First-principles data

At the rev-vdW-DF2 level, the surface reaction CHCHCH(ads) + O(ads) → CHCHC(ads) + OH(ads) on Rh(100) (remark: this method missed its lab check) shows a transition-state energy relative to the separately adsorbed reactants of 0.80 eV.